DFT results

crystal & symmetry & case & method & a-axis lattice constant [Å] & c-axis lattice parameter [Å] & average nearest-neighbor distance at the 4-coordinate dopant site [Å] & relative change in mean atomic volume [%] \\
\hline
MoSi$_4$C$_5$ & P3m1 & antimony on the silicon site (site 4 of 4), substituted fraction x = 1/16 & DFT-r2SCAN & 3.104 & 13.28 & 2.087 & 1.862 \\